MgRuO4 (space group P2/c), (001) surface, 12.6 Å film; BEEF-vdW (remark: doubtful: it includes the strain energy of another functional's geometry); surface energy γ 1.0 J m-2
Hf₃N₈WY₃ (space group R3̄m); OFR2 (remark: doubtful: it includes the strain energy of another functional's geometry); enthalpy of formation -1.7 eV atom⁻¹
Cs₂Sb₂Sn (space group C2/c), neutral Sn vacancy (V_Sn), 30-atom cell, from the pure elements; PET-OMat-S (machine-learned potential); energy of formation 2.1 eV
rock-salt indium monoarsenide, substitutional Hg impurity at the In site (Hg_In), 1 in 16; DFT (PBEsol); DOS near EF (about ±0.4 eV) 0.532 states/eV per atom
Hf₄Rh₃Zn(100) surface (space group I4/mmm), 9.2 Å film; DFT (r2SCAN); surface energy γ 1.6 J m-2
Ca5Ag2Al (space group Fmmm), neutral Al vacancy, 32-atom cell, from the pure elements; hybrid DFT (HSE06) (remark: doubtful: it includes the strain energy of another functional's geometry); energy of formation 1.1 eV
Se₄Ta₂Te₂W (space group P3m1), neutral B interstitial defect (Bᵢ), 36-atom cell, from the pure elements; vdW-DF-cx (remark: doubtful: it includes the strain energy of another functional's geometry); energy of formation 0.7 eV
AlGaLaZn₂, thin (100)-oriented layer, about 10 Å thick ({100} on the underlying tetragonal axes); BEEF-vdW; WF 4.0 eV
NScZr (space group P3m1), substitutional C impurity at the N site (C_N), 1 in 9; DFT (r2SCAN); DOS near EF (about ±0.4 eV) 0.694 states/eV per atom
ZrAu3 (space group Pmmn), neutral Au interstitial, 32-atom cell; hybrid DFT (HSE06); DOS near EF (about ±0.4 eV) 0.318 states/eV per atom
HfS₆TaZr (space group Cm), nanosheet, 1 layer; rev-vdW-DF2; DOS near EF (about ±0.2 eV) 0.329 states/eV per atom
Ag₂GaS₃ (space group Cc); DFT (r2SCAN); lattice parameter a 6.811 Å; b-axis lattice constant 12.16 Å; lattice parameter c 6.673 Å
Cu₂GaNi₃ (space group P3̄m1); DFT (r2SCAN); DOS near EF (about ±0.2 eV) 0.469 states/eV per atom
As₄SSc₅ (space group I4/m), substitutional Sb impurity at the As site (Sb_As), 1 in 16; optB88-vdW (remark: doubtful: it includes the strain energy of another functional's geometry); energy of substitution 1.3 eV
BiSb3Se4Te2 (space group Cm), sheet, 1 layer; rVV10; VBM depth below vacuum 5.8 eV
Co2AsTe2 (space group P63/mmc), sheet, 1 layer; vdW-DF3-opt2; DOS near EF (about ±0.2 eV) 0.588 states/eV per atom
CaGaNi₂(101̄0) surface (space group P6₃/mmc), 3.5 Å film; vdW-DF3-opt1; WF 3.3 eV
Al₂As₃Ga₃N₃Sb (space group P31m); PET-MAD-S 1.6+D3(BJ) (machine-learned potential) (remark: without LO-TO splitting); highest optical phonon frequency at Γ 651 cm^-1
AsN₅TaZr₅ (space group P1), far pair; DFT (LDA); DOS near EF (about ±0.4 eV) 0.373 states/eV per atom
GaInP₂ (space group Cmmm); GFN1-xTB (tight binding); average volume per atom 25 Å³ per atom
MnFePt6Ni (space group Fmm2); MACE-MPA-0 (machine-learned potential); bulk modulus K 223 GPa
BaO₆PbTa₂ (space group Cmmm), substitutional N impurity at the O site (N_O) (6-fold site), 1 in 18; DFT (r2SCAN); DOS near EF (about ±0.4 eV) 0.290 states/eV per atom
CuK₆O₈Si₂ (space group P1̄), substitutional P impurity at the O site (P_O) (site 4 of 4), 1 in 16; DFT (PBEsol) (remark: doubtful: two programs disagree under PBEsol); energy of substitution 5.5 eV
calcium nitride chloride(112̄0) surface (space group P6₃/mmc), 5.4 Å film; DFT (r2SCAN); surface energy γ 1.1 J m-2